Calculated properties

Sc₂GeO₅ (P1̄) was studied in r²SCAN, where its shear modulus equals 70 GPa and its Young's modulus equals 179 GPa. Ca2AgSb (Fm-3m) was studied in r2SCAN+rVV10, where its density equals 4.93 g/cm³, its energy above competing phases equals 105 meV/atom, its cohesive energy equals 3.36 eV/atom and its states at Fermi level equals 0.04 per eV per atom. Within HSE, Bi₈Ge₆O₂₃(O₂) (P1) is found to have a formation energy of -1.4 eV/atom. NbO(AsO₄) (P4/n) was studied in r2SCAN+rVV10, where its volume equals 12 Å³/atom.